At the GGA-PBEsol level, Mo2Zn in P-3m1 (on the lattice of Mo2Al) shows a ρλ product along [001] of 15.85 10⁻¹⁶ Ω m².
According to r²SCAN, TaRuN in P4/nmm has a ρλ product along [001] of 44.18 10⁻¹⁶ Ω m².
At the r²SCAN level, YRu2GeP in I4mm shows a ρλ product along [001] of 9.613 10⁻¹⁶ Ω m².
At the r²SCAN level, LuTiSn in P4/nmm shows a ρλ product along [001] of 43.07 10⁻¹⁶ Ω m².
At the r²SCAN level, PtGaAgZn in P4mm shows a ρλ product along [001] of 10.44 10⁻¹⁶ Ω m².
According to r²SCAN, MgRh5 in P-62m (on the lattice of MgCu5) has a ρλ product along [001] of 11.32 10⁻¹⁶ Ω m².
According to GGA-PBEsol, Zr2HfC2N in P-3m1 (on the lattice of Zr2NbC2N) has a ρλ product along [001] of 19.96 10⁻¹⁶ Ω m².
At the r²SCAN level, LaCo2B2 in I4/mmm shows a ρλ product along [001] of 12.14 10⁻¹⁶ Ω m².
At the r2SCAN+D3(BJ)-ATM level, tetragonal SrCuO2 shows a ρλ product along [001] of 2130 10⁻¹⁶ Ω m².
At the r²SCAN level, BaZn3Ga in I4mm shows a ρλ product along [001] of 16.62 10⁻¹⁶ Ω m².
At the GGA-PBEsol level, CdTi in P-6m2 (remark: doubtful: two programs disagree under PBEsol) shows a ρλ product along [001] of 162.7 10⁻¹⁶ Ω m².
According to r²SCAN, LaNi3Si in P4mm (on the lattice of LaPd3Si) has a ρλ product along [001] of 14.11 10⁻¹⁶ Ω m².
At the r²SCAN level, ZrRu2Si2 in I4/mmm shows a ρλ product along [001] of 9.899 10⁻¹⁶ Ω m².
According to GGA-PBEsol, Ti2NbSi3 in P-6m2 has a ρλ product along [001] of 41.25 10⁻¹⁶ Ω m².
At the r²SCAN level, WMoPd4 in P4/mmm shows a ρλ product along [001] of 11.27 10⁻¹⁶ Ω m².
According to GGA-PBEsol, TiZrGe in P4/nmm has a ρλ product along [001] of 18.04 10⁻¹⁶ Ω m² and a Poisson's ratio (Voigt–Reuss–Hill average) of 0.345.
At the GGA-PBEsol level, PdRh2Ga3 in P4/mmm shows a ρλ product along [001] of 10.77 10⁻¹⁶ Ω m².
According to r²SCAN, LuSc2S3 in P-3m1 has a ρλ product along [001] of 10.38 10⁻¹⁶ Ω m².
At the r²SCAN level, CaCd2Ag2 in I4/mmm shows a ρλ product along [001] of 10.28 10⁻¹⁶ Ω m².
According to r²SCAN, RhNiSi4 in R-3m has a ρλ product along [001] of 21.54 10⁻¹⁶ Ω m².
At the GGA-PBEsol level, Pt3Zn in I4/mmm (on the lattice of Ir3Zn) shows a ρλ product along [001] of 13.46 10⁻¹⁶ Ω m².
According to r²SCAN, BaIr in R-3m has a ρλ product along [001] of 111.6 10⁻¹⁶ Ω m².
At the r²SCAN level, HfRuCoP2 in I-4m2 shows a ρλ product along [001] of 8.627 10⁻¹⁶ Ω m².
At the r²SCAN level, KGeO3 in P4mm (remark: doubtful) shows a ρλ product along [001] of 121.6 10⁻¹⁶ Ω m².
At the r²SCAN level, SrMgPtGe2 in I-4m2 shows a ρλ product along [001] of 23.87 10⁻¹⁶ Ω m².
At the r²SCAN level, B3N2As in P3m1 shows a ρλ product along [001] of 54.64 10⁻¹⁶ Ω m².
According to GGA-PBEsol, Mg2Au3Sb in P-3m1 (on the lattice of Mg2Ir3Sb) has a ρλ product along [001] of 11.37 10⁻¹⁶ Ω m².
According to r2SCAN+SOC, TiZrWN3 in P-6 has a ρλ product along [001] of 18.50 10⁻¹⁶ Ω m².
According to GGA-PBEsol, SrIn4 in I4/mmm has a ρλ product along [001] of 53.50 10⁻¹⁶ Ω m².
At the r²SCAN level, LaYPd2Ga2 in P-3m1 shows a ρλ product along [001] of 12.07 10⁻¹⁶ Ω m².
At the GGA-PBEsol level, NiAl2 in I4/mcm shows a ρλ product along [001] of 12.95 10⁻¹⁶ Ω m².
At the r²SCAN level, Sr2LaCu in P4mm shows a ρλ product along [001] of 19.04 10⁻¹⁶ Ω m².